{"formula": "copper sesquioxide (Cu₂O₃)", "sg": "I4̄m2", "xc": "DFT (r2SCAN)", "heat of formation [eV/atom]": -0.2}
{"formula": "GeO₄Ti", "sg": "Cmmm", "case": "temperature: 300, grain: 20", "xc": "DFT (r2SCAN)", "κ_L along c at 300 K (r2SCAN-BTE) [W/(m K)]": 29.57}
{"formula": "La2NiIrO6", "sg": "P21/c", "xc": "r2SCAN+U", "average volume per atom [A^3/atom]": 12}
{"formula": "lithium titanium aluminum boride (LiTiAlB₆)", "sg": "P6mm", "case": "spin-orbit: if heavy", "xc": "anisotropic Eliashberg theory in r2SCAN", "anisotropic Eliashberg T_c (r2SCAN, with any spin-orbit correction) [K]": 26.7}